First-principles data

K2PdCl4 in P4/mmm, neutral Pd vacancy, under +0.75% of biaxial strain in the (001) plane, 28-atom cell by GGA-PBEsol → average outward displacement of the defect's nearest neighbors 0.182 angstrom, maximum atomic displacement in the host lattice 0.191 angstrom
PtNi2 in Immm, neutral Pt vacancy, 27-atom cell by r2SCAN+rVV10 → D(E) averaged from about 0.4 eV below to about 0.4 eV above E_F 0.959 states/eV per atom, spin polarization ratio near the Fermi energy -67.30 %, net spin magnetic moment per cell 17.55 Bohr magnetons, maximum local spin moment 0.942 Bohr magnetons
ordered LiBa0.5Sr0.5B3S6 in P1, triclinic by r²SCAN (remark: doubtful) → hole effective mass (harmonic mean over directions) 1.797 mₑ
Heusler Ru2TiSn in Fm-3m, cubic by GGA-PBEsol (remark: doubtful) → D(E) averaged from about 0.2 eV below to about 0.2 eV above E_F 0.134 states/eV per atom
L10 NiFe in P4/mmm, tetragonal by vdW-DF2 → D(E) averaged from about 0.2 eV below to about 0.2 eV above E_F 0.602 states/eV per atom, mean Fermi speed 4.892 10⁵ m/s, spin polarization ratio near the Fermi energy -51.13 %, maximum local spin moment 2.679 Bohr magnetons [experiment: Fe0.5Ni0.5 (alloy, Fm-3m): ordered moment = 2.6 μB (for Fe, neutron diffraction and magnetometry)]
ordered AlSb0.5As0.5 in Pmc2_1, orthorhombic by GGA-PBE → longitudinal sound velocity v_l (polycrystalline) 5.083 km s⁻¹, speed of sound (shear waves, polycrystal) 2.891 km s⁻¹, Debye temperature derived from elastic moduli 320.1 K
YScP2O8 in I-4m2, tetragonal by TPSS → calculated band-gap energy 4.75 eV
SnGe2C3 in P3m1, trigonal by r2SCAN0 → calculated band-gap energy 2.90 eV
ordered Ge0.5Si0.5O2 in P2_1/c, monoclinic, (001) surface plane, 9.4 Å slab by PBE+D3(BJ) → E_vac − E_VBM 7.20 eV
CoPd, film, in (11-20) orientation,, t ≈ 8 Å, outermost Pd atoms replaced with Cu by GGA-PBEsol → work function φ 4.58 eV
LaAlO3 in Imma, orthorhombic, neutral interstitial H, 40-atom simulation cell, with respect to the elemental phases by GGA-PBEsol (remark: doubtful: it includes the strain energy of another functional's geometry) → formation energy E_f 3.15 eV
W2Te3S in Cm, sheet, 1 layer by r2SCAN+rVV10 → calculated smallest valence-to-conduction band gap at the same k-point 1.219 eV